Simulation summary

crystal & theory & remark & helper TS energy on nitride [eV] & additive-assisted transition-state energy on oxide [eV] \\
\hline
HF with TFA additive at 235 °C, 3000 Pa & B3LYP-D3(BJ) & the pressure is the additive's, beside 1,000 Pa of HF & -0.46 & 0.26 \\